With DFT (PBE), we obtain for a neutral In-on-Sb antisite in In4P2AsSb in Amm2 (32-atom cell) (remark: doubtful) a net spin moment of the cell of 0.296 μB and a largest spin moment on one atom of 0.024 μB.
With DFT (PBEsol), we obtain for a neutral Ga vacancy in ScGaAl2O6 in R3 (40-atom cell) a net spin moment of the cell of 2.999 μB and a largest spin moment on one atom of 0.347 μB.
Calculations on Si_P (site 2 of 4) in SnCa₂P₂Cl₂ in Pm (12.5% Si) with PBEsol+D3(BJ) (remark: doubtful) yield a net spin moment of the cell of 0.333 μB and a largest spin moment on one atom of 0.065 μB.
Calculations on Bi_Te in ZnCdTe₂ in P-4m2 (25% Bi) with DFT (r2SCAN) (remark: doubtful) yield a net spin moment of the cell of 0.125 μB and a largest spin moment on one atom of 0.056 μB.
Calculations on As_Se in Cd₂SeTe in P-4m2 (1 in 8) with hybrid DFT (HSE06) (remark: doubtful) yield a net spin moment of the cell of 1 μB.
With DFT (PBEsol), we obtain for a neutral Cl vacancy in antifluorite K2PtCl6 in Fm-3m (36-atom cell) a net spin moment of the cell of 0.999 μB and a largest spin moment on one atom of 0.468 μB.
With DFT (PBE), we obtain for a neutral F vacancy (site 1 of 3) in CsBrF4 in Immm (24-atom cell) a net spin moment of the cell of 1 μB and a largest spin moment on one atom of 0.415 μB.
With BLYP, we obtain for v_N[0] (site 3 of 4) in α-Si₃N₄ (28-atom cell) (remark: doubtful) a net spin moment of the cell of 0.498 μB and a largest spin moment on one atom of 0.093 μB.
With DFT (PBEsol), we obtain for B_Ge (site 2 of 2) in ZnMgGe₂O₆ in R3 (1 in 8) a net spin moment of the cell of 1 μB and a largest spin moment on one atom of 0.142 μB.
Calculations on P_O in BCT-ZnO (1 in 16) with RPBE yield a net spin moment of the cell of 1 μB and a largest spin moment on one atom of 0.467 μB.
Calculations on S_Cl in Zn₂KBO₃Cl₂ in R32 (1 in 8) with DFT (PBE) yield a net spin moment of the cell of 1 μB and a largest spin moment on one atom of 0.827 μB.
With DFT (PBEsol), we obtain for v_In[0] (site 3 of 4) in AlIn₂N₃ in P3m1 (36-atom cell) (remark: doubtful: the moment doesn't fit the electron count, so bands are partly filled on this k-mesh) a net spin moment of the cell of 2.752 μB and a largest spin moment on one atom of 0.524 μB.
Calculations on C_N (site 8 of 8) in Si₅GeN₈ in Pm (12.5% C) with DFT (r2SCAN) yield a net spin moment of the cell of 1 μB and a largest spin moment on one atom of 0.384 μB.
With DFT (PBE), we obtain for v_Mg[0] (site 2 of 2) in ZnMg₃O₄ in R-3m (32-atom cell) a net spin moment of the cell of 1.974 μB and a largest spin moment on one atom of 0.195 μB.
With LAK, we obtain for Sb_Se[0] (next to 1 Bi and 5 Sb) in a sheet of BiSb₃Se₂Te₄ (20-atom cell) (remark: doubtful: the moment doesn't fit the electron count, so bands are partly filled on this k-mesh) a net spin moment of the cell of 0.892 μB and a largest spin moment on one atom of 0.127 μB.
Calculations on v_As[0] (next to 6 Ag and 3 Ca) in AgCaAs in P31m (27-atom cell) with DFT (r2SCAN) (remark: doubtful) yield a net spin moment of the cell of 0.003 μB and a largest spin moment on one atom of 0.000 μB.
With DFT (PBEsol), we obtain for N substituting for O (site 4 of 4) in Sn3GeO8 in Pmmm (1 in 16) a net spin moment of the cell of 1 μB and a largest spin moment on one atom of 0.557 μB.
With DFT (PBE), we obtain for Sb_Sn in SnRbCsI₆ in F-43m (1 in 4) a net spin moment of the cell of 0.907 μB and a largest spin moment on one atom of 0.101 μB.
Calculations on v_In[0] in InSc₂N₃ in P-3m1 (48-atom cell) with DFT (PBEsol) (remark: doubtful) yield a net spin moment of the cell of 1.083 μB.
With DFT (r2SCAN), we obtain for As substituting for S in wurtzite CdS in P63mc (under -0.8% of biaxial strain in the (0001) plane, 5.56% As) a net spin moment of the cell of 1 μB and a largest spin moment on one atom of 0.204 μB.
With PW91, we obtain for C substituting for N (site 3 of 3) in YSc2N3 in P-3m1 (5.56% C) (remark: doubtful) a net spin moment of the cell of 0.001 μB and a largest spin moment on one atom of 0.000 μB.
Calculations on Sn_P (site 1 of 3) in Al₃Ga₃P₅As in Pmm2 (1 in 10) with DFT (PBE) (remark: doubtful) yield a net spin moment of the cell of 0.313 μB and a largest spin moment on one atom of 0.058 μB.
Calculations on Ga_Sn (site 2 of 2) in Sn₂TiZrS₈ in P3m1 (1 in 6) with HSEsol (remark: doubtful) yield a net spin moment of the cell of 0.500 μB and a largest spin moment on one atom of 0.070 μB.
With DFT-LDA, we obtain for In_Cd in CdPbI₄ in P3m1 (1 in 4) (remark: doubtful: the moment doesn't fit the electron count, so bands are partly filled on this k-mesh) a net spin moment of the cell of 0.535 μB and a largest spin moment on one atom of 0.176 μB.
With DFT (PBEsol), we obtain for Ga_Si in sinoite (Si₂N₂O) (8.33% Ga) (remark: doubtful) a net spin moment of the cell of 0.174 μB and a largest spin moment on one atom of 0.028 μB.
Calculations on v_Y[0] (site 1 of 2) in InSc₃Y₂N₆ in Cm (24-atom cell) with DFT (PBE) (remark: doubtful) yield a net spin moment of the cell of 0.150 μB and a largest spin moment on one atom of 0.031 μB.
Calculations on N_O (site 2 of 4) in HfSi₃O₈ in P2/m (6.25% N) with DFT (PBE) yield a net spin moment of the cell of 0.979 μB.
Calculations on Te_Bi[0] in a sheet of BiSbTe₃ (35-atom cell) with DFT-LDA (remark: doubtful) yield a net spin moment of the cell of 0.001 μB and a largest spin moment on one atom of 0.000 μB.
With r2SCAN+D4, we obtain for Se_Ga[0] (site 2 of 2) in defect chalcopyrite Ga₂HgSe₄ (35-atom cell) a net spin moment of the cell of 1 μB.
With rVV10, we obtain for O_F in PtK₂F₆ in P-3m1 (8.33% O) a net spin moment of the cell of 1 μB and a largest spin moment on one atom of 0.518 μB.
With TPSS, we obtain for O_Cl (site 3 of 3) in Mn₂Rb₃Cl₇ in I4/mmm (14.3% O) a net spin moment of the cell of 9 μB and a largest spin moment on one atom of 4.101 μB.
With PBE+D3(BJ), we obtain for Ba substituting for Cs in CsKH2 in R-3m (1 in 7) (remark: doubtful: the k-mesh, or the interpolation on it, may be too coarse) a net spin moment of the cell of 0.273 μB and a largest spin moment on one atom of 0.015 μB.